Computed values

Within DFT (PBEsol), PbBiSbTe4 [I-4m2] (at 1 GPa) is found to have an average volume per atom of 33.6 Å³/atom.
ordered Mg0.2Zn0.8O [R3m] (ε_biax = +1% in the (10-10) plane) was studied in rigid-ion Morse (force field), where its average volume per atom equals 11.8 Å³/atom.